Relaxed structures from a DFT study of interstitial H near the interface of HfO2/SiO2 on Si(001) (model 2)

They can include metastable forms and reference structures, such as a clean host or a free molecule. Learned potentials proposed many of the starting structures, and made any amorphous part.

A periodic cell (H9Hf66O260Si244, net moment 1 μB), relaxed in HSE06:
579
Lattice="10.8885 10.8885 0 -10.8885 10.8885 0 -0.2638 -0.329 39.0348" pbc="T T T"
O -2.932 7.991 0.213
O 7.943 7.974 0.213
O 2.733 8.068 0.285
O 2.715 18.969 0.298
O 2.58 2.628 0.355
O 2.686 13.466 0.372
Si 1.647 6.893 0.617
Si -1.861 9.178 0.566
Si 9.01 9.166 0.571
Si -3.401 12.559 0.634
Si 1.639 17.783 0.62
Si -1.925 3.438 0.749
Si -4.053 6.892 0.681
Si 6.83 6.871 0.683
Si -9.338 12.319 0.743
Si 1.601 12.312 0.746
Si 7.354 12.51 0.657
Si -1.828 14.375 0.727
Si -7.064 9.204 0.752
Si 3.845 9.18 0.757
H -5.859 12.051 0.767
Si -7.171 14.593 0.799
Si 3.76 14.605 0.821
Si -5.509 13.235 1.732
Si -0.116 8.023 1.755
Si -0.131 18.9 1.755
Si -2.871 5.245 1.92
Si 5.469 13.404 1.877
Si -2.872 16.111 1.914
Si -0.136 2.523 1.983
Si -2.784 10.769 2.049
Si -0.083 13.422 1.984
Si 2.615 5.308 2.084
Si -5.529 8.046 2.08
Si 5.362 8.018 2.096
Si -8.235 10.74 2.058
Si 2.679 10.721 2.055
Si 8.082 10.75 2.055
Si 2.623 16.204 2.082
Si -1.435 6.64 3.207
Si -1.443 17.512 3.212
Si 1.219 9.337 3.27
Si 4.097 12.085 3.324
Si -4.202 14.751 3.296
Si 6.69 14.81 3.333
Si 1.197 20.23 3.264
Si 1.193 3.942 3.351
Si 4.018 6.617 3.416
Si 6.69 9.423 3.407
Si -4.203 9.451 3.394
Si -1.354 12.034 3.395
Si 9.502 12.029 3.405
Si -6.849 12.095 3.372
Si 1.224 14.834 3.364
Si 4.022 17.528 3.409
Si -2.786 8.012 4.625
Si 2.672 13.457 4.647
Si -2.786 18.878 4.638
Si -0.14 5.313 4.685
Si 2.6 8.004 4.669
Si -0.042 10.671 4.736
Si -2.797 13.424 4.658
Si 8.086 13.441 4.671
Si -8.257 13.471 4.672
Si -5.527 16.102 4.711
Si 5.358 16.144 4.734
Si -0.134 16.193 4.685
Si 2.589 18.902 4.661
Si -0.062 21.557 4.739
Si 5.344 10.745 4.773
Si -5.557 10.752 4.775
Si -1.47 3.926 6.042
Si -4.147 6.648 6.017
Si 1.256 6.644 6.036
Si -9.585 12.072 6.035
Si 1.328 12.076 6.023
Si -1.472 14.807 6.034
Si -4.152 17.508 6.01
Si 1.256 17.533 6.033
Si -1.446 9.336 6.056
Si -6.94 9.355 6.056
Si 3.955 9.355 6.056
Si -4.155 12.104 6.066
Si 6.734 12.107 6.069
Si -6.909 14.799 6.078
Si 3.989 14.8 6.074
Si -1.452 20.216 6.063
Si -0.077 2.551 7.371
Si -2.818 5.289 7.403
Si 2.618 5.294 7.406
Si -5.544 7.985 7.377
Si -0.086 7.985 7.417
Si 5.346 7.974 7.37
Si -8.263 10.723 7.428
Si -2.811 10.717 7.402
Si 2.632 10.723 7.428
Si 8.075 10.716 7.405
Si -0.068 13.436 7.358
Si -5.516 13.454 7.425
Si 5.376 13.457 7.428
Si -2.818 16.166 7.402
Si 2.617 16.178 7.401
Si -0.086 18.869 7.42
Si 1.267 3.915 8.746
Si -4.18 9.338 8.739
Si 6.707 9.332 8.735
Si -1.435 12.089 8.734
Si 9.447 12.089 8.741
Si 1.266 14.803 8.742
Si -1.453 6.629 8.763
Si 3.986 6.645 8.77
Si 1.263 9.354 8.776
Si -6.876 12.075 8.752
Si 4.015 12.077 8.753
Si -4.163 14.826 8.787
Si 6.728 14.831 8.788
Si -1.455 17.512 8.761
Si 3.986 17.53 8.768
Si 1.262 20.241 8.777
Si -0.109 5.258 10.111
Si -2.819 7.985 10.114
Si 2.634 8.011 10.15
Si -5.529 10.699 10.093
Si -0.136 10.693 10.106
Si 5.36 10.696 10.091
Si -8.231 13.453 10.082
Si -2.753 13.476 10.12
Si 2.656 13.453 10.08
Si 8.133 13.478 10.124
Si -0.109 16.144 10.11
Si -5.541 16.178 10.137
Si 5.347 16.178 10.138
Si -2.819 18.871 10.112
Si 2.634 18.897 10.149
Si -0.137 21.581 10.107
Si -9.628 12.077 11.361
Si -4.129 12.063 11.381
Si 1.26 12.078 11.36
Si 6.757 12.062 11.381
Si -4.165 6.641 11.496
Si 1.226 6.626 11.455
Si -1.496 9.342 11.506
Si -6.872 9.376 11.504
Si 4.016 9.378 11.505
Si -6.879 14.789 11.482
Si 4.009 14.789 11.482
Si -4.165 17.529 11.496
Si 1.225 17.512 11.454
Si -1.497 20.228 11.505
Si -1.418 3.943 11.559
Si -1.418 14.831 11.558
Si 0.02 2.517 12.808
Si 2.599 5.274 12.786
Si -2.861 10.747 12.837
Si 8.027 10.746 12.835
Si -8.308 10.776 12.755
Si 2.58 10.777 12.756
Si -5.445 13.386 12.756
Si 0.019 13.405 12.809
Si 5.441 13.385 12.756
Si 2.598 16.162 12.785
Si -2.843 5.298 12.921
Si -0.152 7.946 12.854
Si -5.473 8.035 12.868
Si 5.416 8.035 12.868
Si -2.843 16.187 12.921
Si -0.152 18.834 12.853
Si 3.999 6.626 14.089
Si 1.257 9.362 14.084
Si -6.921 12.14 14.078
Si -1.401 12.072 14.11
Si 3.966 12.139 14.08
Si 9.488 12.072 14.108
Si 3.999 17.514 14.089
Si 1.257 20.25 14.083
Si 1.376 3.846 14.225
Si -4.16 14.703 14.23
Si 1.376 14.734 14.225
Si 6.728 14.702 14.229
Si -1.546 6.692 14.35
Si -4.229 9.482 14.312
Si 6.66 9.481 14.311
Si -1.545 17.58 14.349
Si -5.93 15.784 15.305
Si 4.957 15.783 15.305
Si -0.349 4.931 15.37
Si -8.087 8.172 15.361
Si 2.802 8.172 15.362
Si -0.241 10.539 15.429
Si -7.497 14.001 15.415
Si 3.391 14 15.416
Si -0.349 15.82 15.371
Si -0.241 21.427 15.427
Si -2.509 2.663 15.537
Si -6.017 10.542 15.53
Si 4.872 10.541 15.53
Si -2.509 13.552 15.538
Si -2.609 8.464 15.686
Si 8.279 8.463 15.686
O -1.465 3.862 15.894
O -7.022 9.299 15.888
O 3.867 9.298 15.889
O -1.465 14.752 15.896
O -1.359 9.469 15.998
O -1.359 20.357 15.997
O 2.078 7.475 16.639
H -10.48 11.173 16.607
H 0.409 11.174 16.608
O 2.079 18.365 16.639
H 5.264 5.247 16.72
O 0.438 5.349 16.711
H 5.264 16.135 16.72
O 0.439 16.239 16.71
O -2.838 12.788 16.938
O 8.052 12.787 16.938
O -5.836 11.288 16.976
O 5.054 11.289 16.976
O -7.096 13.595 16.983
O 3.794 13.595 16.984
O -3.323 8.324 17.173
O 7.566 8.324 17.173
Si 1.184 6.482 17.522
Si 1.184 17.372 17.522
Si -6.242 12.569 17.897
Si 4.648 12.568 17.897
O 0.018 7.356 18.212
O 0.018 18.246 18.211
Si -3.281 12.347 18.435
Si 7.609 12.346 18.434
O 2.131 5.636 18.534
O -3.314 10.71 18.498
O 7.576 10.709 18.499
O 2.131 16.526 18.534
Si -3.312 9.099 18.604
Si 7.576 9.099 18.604
O -4.806 12.948 18.589
O 6.084 12.948 18.589
O -6.987 7.423 19.076
O 3.902 7.42 19.075
O -7.298 12.373 19.14
O 3.592 12.372 19.139
O -2.005 8.597 19.427
O -6.746 9.954 19.395
O 4.139 9.952 19.393
O -2.006 19.483 19.429
O -2.242 2.026 19.546
O -4.57 8.543 19.495
O 6.317 8.543 19.494
O -2.243 12.914 19.546
Si -0.549 7.899 19.607
Si -0.549 18.788 19.607
Si 3.07 6.183 19.711
Si 3.071 17.073 19.712
Si -6.142 8.543 19.871
Si 4.745 8.542 19.87
Si -7.261 11.214 20.233
Si 3.627 11.212 20.232
O 4.169 5.159 20.262
O 0.564 8.778 20.306
O 4.17 16.05 20.262
O 0.564 19.667 20.306
O -0.423 3.797 20.575
O -0.931 6.597 20.562
O -0.423 14.684 20.575
O -0.93 17.485 20.561
Si -1.243 2.393 20.806
O -4.114 5.797 20.775
Si -1.243 13.281 20.806
O -4.115 16.684 20.773
O 2.019 6.571 20.911
O 2.019 17.461 20.911
O -0.159 1.149 20.997
O -8.669 10.774 20.952
O 2.219 10.773 20.952
O -0.159 12.036 20.997
Si -5.477 15.997 21.293
Si 5.412 15.999 21.294
O -6.647 8.373 21.421
O 4.241 8.372 21.42
O -6.307 11.561 21.474
O 4.583 11.558 21.472
Hf -2.633 6.709 21.694
Hf 1.953 8.51 21.726
O -5.318 14.45 21.683
O 5.57 14.451 21.683
Hf -2.634 17.597 21.69
Hf 1.953 19.399 21.726
Hf 0.241 5.24 21.825
O -3.903 10.473 21.752
O 6.986 10.472 21.752
Hf 0.239 16.128 21.825
Si -9.877 11.435 21.925
Si 1.011 11.434 21.924
O -2.111 2.44 22.182
O -2.111 13.327 22.182
O -1.795 8.652 22.263
O -1.795 19.54 22.264
Si -5.212 11.101 22.526
Si 5.676 11.099 22.525
O -4.075 7.949 22.639
O 6.813 7.947 22.637
Si -3.206 9.349 22.698
Si 7.682 9.347 22.699
O -10.212 10.021 22.701
O 0.677 10.021 22.7
O -1.694 5.445 22.797
O 5.076 5.75 22.804
O -5.813 5.751 22.805
O -1.695 16.334 22.794
O -9.233 12.476 22.93
O 1.655 12.476 22.928
O 0.573 7.362 22.981
O 0.573 18.251 22.981
O -0.006 3.722 23.076
O 2.029 5.025 23.133
O -0.007 14.611 23.077
O 2.028 15.913 23.133
O -7.971 8.184 23.526
O 2.917 8.184 23.526
O -4.835 12.371 23.471
O 6.053 12.37 23.47
Hf -5.97 7.724 23.633
Hf 4.918 7.723 23.632
Hf -5.483 14.424 23.619
Hf 5.406 14.422 23.619
O -5.525 9.969 23.672
O 5.363 9.968 23.671
Hf -1.773 3.325 23.923
Hf -1.774 14.213 23.923
Hf -0.506 8.857 24.041
Hf -0.506 19.745 24.041
Hf 1.616 3.194 24.13
O -2.814 10.019 24.116
O 8.072 10.016 24.118
Hf 1.615 14.082 24.129
O -3.688 3.981 24.275
O -7.207 13.705 24.323
O 3.681 13.706 24.322
O -3.689 14.869 24.276
Hf 1.962 6.563 24.475
Hf 1.961 17.451 24.475
O -1.928 7.718 24.98
O -1.927 18.605 24.979
O -0.128 2.413 25.213
O 3.819 6.553 25.186
Hf -4.207 11.283 25.24
Hf 6.681 11.283 25.239
O -0.128 13.301 25.212
O 3.819 17.443 25.187
O -4.743 7.517 25.286
O 6.145 7.517 25.285
O -2.619 12.746 25.27
O 8.27 12.746 25.269
O 0.654 5.226 25.367
O 0.059 10.245 25.436
O 0.655 16.116 25.368
O 0.058 21.133 25.436
O 0.659 7.825 25.616
O 0.659 18.714 25.616
O -1.791 4.482 25.91
O -5.665 15.265 25.861
O 5.224 15.266 25.86
O -1.791 15.371 25.91
O 2.046 3.335 26.149
Hf -0.912 6.338 26.13
O -5.058 12.855 26.143
O 5.83 12.856 26.14
O 2.046 14.222 26.147
Hf -0.911 17.227 26.131
Hf -1.079 0.834 26.298
Hf -1.078 11.722 26.297
Hf -3.712 3.603 26.397
Hf -3.369 8.562 26.428
Hf 7.521 8.562 26.426
O 5.71 10.044 26.45
Hf -6.961 13.639 26.423
Hf 3.928 13.641 26.421
Hf -3.712 14.49 26.399
O -5.178 10.043 26.451
O -2.673 10.492 26.559
O 8.215 10.493 26.559
Hf -5.714 6.298 26.767
Hf 5.175 6.297 26.766
Hf 0.226 3.706 27.029
Hf 0.225 14.594 27.028
O -7.792 8.8 27.234
O 3.098 8.799 27.232
Hf -9.69 9.42 27.173
Hf 1.2 9.42 27.172
O -7.538 11.871 27.273
O 3.351 11.873 27.273
O -4.043 5.23 27.534
O -1.909 7.561 27.48
O -4.043 16.118 27.535
O -1.909 18.45 27.479
O -1.147 2.322 27.689
O -1.147 13.21 27.688
O -4.594 7.773 27.832
O 6.296 7.772 27.829
O 0.075 0.06 27.891
O -0.193 5.536 27.87
O 0.076 10.948 27.89
O -0.193 16.424 27.871
Hf -6.396 10.132 28.138
Hf 4.491 10.132 28.138
O 3.837 6.21 28.261
O -3.648 13.686 28.307
O 7.24 13.687 28.305
O -7.012 14.397 28.329
O 3.877 14.401 28.327
O 3.837 17.101 28.262
O 1.117 2.723 28.539
O 0.752 7.995 28.478
O 1.118 13.612 28.539
O 0.751 18.883 28.479
O -4.42 10.125 29.079
O 6.467 10.125 29.079
O -8.567 10.028 29.214
O 2.324 10.028 29.212
Hf -7.985 12.79 29.183
Hf 2.906 12.793 29.182
Hf -0.96 7.112 29.302
Hf -8.164 7.729 29.287
Hf 2.726 7.727 29.284
Hf -0.962 18 29.303
O -6.275 11.731 29.44
O 4.615 11.732 29.439
Hf -0.368 1.377 29.457
Hf -3.717 4.492 29.523
Hf -0.365 12.265 29.456
Hf -3.717 15.38 29.525
O -6.418 8.616 29.639
O 4.472 8.615 29.637
Hf -4.276 12.162 29.579
Hf 6.613 12.162 29.579
O -2.266 11.656 29.66
O 8.622 11.653 29.659
O -2.014 5.442 29.765
O -2.014 16.329 29.766
Hf -4.469 8.138 29.865
Hf 6.421 8.137 29.86
Hf 4.139 4.792 30.018
O -4.946 6.037 29.991
O 5.942 6.036 29.992
Hf 4.139 15.684 30.017
O -2.332 8.428 30.077
O -2.332 19.317 30.075
O -5.232 14.092 30.266
O 5.657 14.094 30.265
O 2.726 6.051 30.535
O -9.373 12.14 30.499
O 1.519 12.14 30.497
O 2.724 16.941 30.537
O 2.903 3.283 30.817
O -0.376 10.487 30.814
O 10.507 10.488 30.819
O 2.904 14.174 30.815
O -0.387 2.841 31.047
O -0.157 6.425 31.009
O -0.385 13.729 31.047
O -0.162 17.314 31.013
O 1.813 8.227 31.105
O 1.809 19.116 31.106
Hf -9.251 10.196 31.203
Hf 1.643 10.196 31.2
Hf -2.356 10.312 31.256
Hf 8.528 10.314 31.262
O -3.034 3.792 31.365
O -3.036 14.682 31.368
O -3.882 11.994 31.516
O 7.01 11.994 31.516
Hf -1.186 4.707 31.582
Hf -1.187 15.593 31.584
O -4.1 9.177 31.677
O 6.79 9.168 31.677
Hf 1.388 2.726 32.031
Hf 1.392 13.616 32.028
O -7.51 10.383 32.087
O 3.386 10.381 32.081
O -5.927 15.648 32.143
O 4.961 15.652 32.141
Hf 1.552 6.525 32.266
Hf -4.746 13.765 32.321
Hf 6.145 13.771 32.318
Hf 1.549 17.416 32.268
O 0.801 4.578 32.492
O 0.802 15.467 32.493
O -5.53 7.446 32.641
O 5.353 7.442 32.646
O -9.741 11.643 32.927
O 1.159 11.644 32.925
O -6.215 12.522 32.871
O 4.68 12.523 32.858
Si 6.187 8.744 33.135
Si -4.703 8.752 33.135
Si -6.145 6.019 33.177
Si 4.743 6.013 33.181
O -2.024 10.343 33.228
O 8.854 10.34 33.237
O -1.88 5.363 33.293
Si -6.691 11.048 33.291
Si 4.21 11.049 33.281
O -1.872 16.236 33.303
O 3.175 6.219 33.38
O 3.176 17.118 33.377
O 0.58 7.587 33.612
O 0.576 18.474 33.619
O 5.342 9.978 33.744
O -5.557 9.976 33.75
O -3.486 8.442 34.166
O 7.401 8.429 34.167
O -4.331 14.209 34.189
O 6.554 14.216 34.187
O 1.593 2.627 34.404
Si -9.204 11.824 34.445
Si 1.705 11.828 34.439
O 1.608 13.52 34.398
O -5.275 5.768 34.502
O 5.618 5.76 34.504
Si -2.333 9.536 34.597
Si 8.545 9.53 34.606
O -7.715 11.257 34.574
O 3.194 11.263 34.567
Si -1.647 5.142 34.862
Si -1.64 16.02 34.872
O -0.695 3.817 35.02
O -0.682 14.7 35.039
Si 0.033 7.639 35.11
Si 0.029 18.526 35.117
Si -4.493 4.544 35.212
O -0.971 8.905 35.226
Si -4.49 15.424 35.215
O -0.98 19.789 35.234
Si 0.799 3.567 35.55
O -0.865 6.365 35.535
Si 0.821 14.459 35.55
O -0.864 17.249 35.543
O -3.012 4.97 35.695
O -10.117 11.288 35.651
O 0.807 11.286 35.651
O -3.008 15.846 35.701
O 1.625 4.902 35.792
O -2.968 10.398 35.831
O 7.895 10.383 35.839
O 1.638 15.8 35.788
O 1.322 7.541 36.126
O 1.32 18.433 36.132
O -5.403 15.144 36.516
O 5.485 15.153 36.514
Si 1.926 6.171 36.769
Si 1.929 17.065 36.774
O 0.723 2.657 36.879
O 3.543 6.181 36.95
O 0.772 13.547 36.88
Si 0.232 1.117 37.011
Si 0.28 12.008 37.011
O 3.545 17.074 36.966
O -1.366 1.06 37.102
O -1.317 11.952 37.093
Si -2.497 10.862 37.298
Si 8.344 10.856 37.312
Si 4.678 5.181 37.559
Si 4.692 16.082 37.565
O -3.695 11.592 38.131
O 7.124 11.563 38.138
O 1.146 5.892 38.178
O -1.88 9.635 38.184
O 8.976 9.634 38.194
O 1.148 16.778 38.18
O -10.042 11.336 38.339
O 0.891 11.341 38.34
H -1.806 3.49 38.4
O -5.118 6.072 38.388
O 5.75 6.052 38.4
H -1.694 14.448 38.388
O 3.925 4.114 38.483
O 3.966 15.012 38.506
H -6.718 9.449 38.562
H 4.21 9.443 38.583
